Relaxed structures from a DFT study of the gas-phase abstraction Hf(N(CH3)2)3Cp + CH3 → Hf(CH3NCH2)(N(CH3)2)2Cp + CH4

They can include metastable forms and fragments. Learned potentials proposed many of the starting structures.

A free molecule (11 C, 22 H, 1 Hf and 3 N atoms, doublet), relaxed in ωB97X-D3(BJ):
37
pbc="F F F"
Hf -0.098 -0.11 0.141
C 0.985 0.153 2.441
H 0.663 0.03 3.485
H 1.923 -0.326 2.14
N 0.533 1.212 1.699
C -0.219 2.249 2.372
H 0.46 2.938 2.908
H -0.79 2.837 1.637
H -0.928 1.839 3.118
C 2.097 -1.319 -1.752
H 3.202 -1.272 -1.676
H 1.851 -2.237 -2.325
H 1.761 -0.458 -2.346
N 1.472 -1.318 -0.444
C 1.869 -2.48 0.325
H 2.962 -2.495 0.517
H 1.617 -3.427 -0.195
H 1.366 -2.497 1.305
C -1.107 1.727 -2.373
H -1.366 2.794 -2.217
H -0.695 1.642 -3.398
H -2.041 1.15 -2.345
N -0.167 1.254 -1.384
C 1.073 2.018 -1.436
H 1.552 1.953 -2.433
H 0.906 3.09 -1.212
H 1.802 1.644 -0.698
C -2.634 -0.045 0.083
H -3.123 0.88 -0.219
C -2.216 -1.092 -0.781
H -2.336 -1.121 -1.864
C -1.613 -2.103 0.011
H -1.18 -3.032 -0.357
C -1.634 -1.669 1.359
H -1.233 -2.211 2.215
C -2.27 -0.397 1.403
H -2.441 0.201 2.297

The reactants' complex (12 C, 26 H, 1 Hf and 3 N atoms, doublet), relaxed in ωB97X-D3(BJ):
42
pbc="F F F"
Hf 0.028 0.116 0.387
C 2.802 0.297 1.566
H 3.777 0.035 1.108
H 2.553 1.318 1.229
H 2.955 0.335 2.665
N 1.762 -0.635 1.185
C 2.056 -1.991 1.592
H 1.253 -2.669 1.266
H 2.157 -2.086 2.694
H 3.008 -2.352 1.15
C 1.992 0.682 -1.859
H 2.35 -0.233 -1.362
H 1.816 0.444 -2.928
H 2.817 1.422 -1.822
N 0.791 1.19 -1.212
C 0.382 2.431 -1.834
H 1.17 3.208 -1.755
H 0.171 2.299 -2.915
H -0.53 2.832 -1.373
C -1.852 -2.488 0.298
H -1.482 -3.523 0.444
H -2.744 -2.558 -0.36
H -2.186 -2.121 1.279
N -0.829 -1.636 -0.262
C -0.334 -2.173 -1.517
H -1.138 -2.26 -2.276
H 0.109 -3.18 -1.385
H 0.446 -1.525 -1.947
C -1.366 0.369 2.467
H -1.43 -0.496 3.129
C -2.249 0.678 1.402
H -3.114 0.095 1.089
C -1.794 1.869 0.788
H -2.259 2.352 -0.07
C -0.631 2.304 1.477
H -0.037 3.186 1.239
C -0.369 1.379 2.518
H 0.462 1.421 3.222
C -2.63 0.418 -2.332
H -3.05 -0.416 -1.767
H -1.554 0.455 -2.508
H -3.28 1.207 -2.715
